Simulation summary

With DFT (PBEsol), we obtain for GeSn3Si2N8 [#5] (-0.75% equibiaxial strain in (001)) a d_max from Sn to its first coordination shell of 2.072 Å and a (001) out-of-plane strain of 0.344 %.

With rVV10, we obtain for NbSnS4 [P-6m2] a calculated density of 4.375 g/cc, an average nearest-neighbor distance of 2.579 Å, a cell parameter a of 3.514 Å, a cell length c of 12.06 Å and a ⟨dNN⟩ (Sn site, 6-fold coordination) of 2.617 Å.

Calculations on CuO (cupric oxide) [#131] (-1.5% equibiaxial strain in (001)) with DFT (PBE) yield a cell parameter a of 2.901 Å, a cell length c of 5.215 Å, a calculated density of 6.018 g/cc, an average nearest-neighbor distance of 1.950 Å, a minimum first-shell coordination distance d_min of Cu of 1.950 Å and a d_max from Cu to its first coordination shell of 1.950 Å. As measured, unstrained CuO (C2/c) has a density of 6.4 g/cm³ (293 to 298 K).

Calculations on FeCoPt2B4 [#6] (same cell size and shape as FeCoNi2B4) with DFT (LDA) yield a D(E) averaged from about 0.2 eV below to about 0.2 eV above EF of 0.305 states/eV per atom.

Calculations on a freestanding sheet of TaMoTe4 with hybrid DFT (HSE06) yield a calculated E_gap of 0.00 eV.

With DFT (PBEsol), we obtain for In2GaSb3 [#44] a GH of 23.18 GPa, a Young's modulus (Voigt–Reuss–Hill average) of 59.41 GPa, an isotropic Poisson ratio (VRH) of 0.281, a hardness (Vickers, empirical estimate) of 3.501 GPa, a vL (polycrystal) of 3.669 km s⁻¹ and a polycrystalline shear wave velocity of 2.024 km s⁻¹.

Calculations on IrAl6 [#139] with DFT (PBE) yield a mean atomic volume of 15.9 A^3/atom.

With PET-OMAD-S (machine-learned potential), we obtain for Ni2Ge (dinickel germanide) [#194] (+2% [0001] uniaxial strain) a strain-induced change in total energy of 3.110 meV/atom and a uniaxial stress σ (positive in tension) of 4.250 GPa.